formula	space group	system	theory	mean binding energy of Li in the voids [eV per atom]	mean voltage on filling with Li [V]	swelling on filling with Li [%]	Li atoms taken up per formula unit
Sc5Li4Po6Te4	P-3m1	element: Li	r2SCAN+rVV10	2.28	2.28	1.9	1